Zr(N(CH3)2)Cp adsorbed on Al-terminated D023-ZrAl3(110)
functional: rev-vdW-DF2
minimum adsorbate–surface Zr–Al distance: 2.85 Å
minimum adsorbate–surface N–Al distance: 1.97 Å
Zr–N bond distance in the adsorbate: 2.30 Å
C–N bond distance in the adsorbate: 1.47 Å
longest Zr-C bond length in the adsorbate: 2.56 Å
longest C-C bond length in the adsorbate: 1.43 Å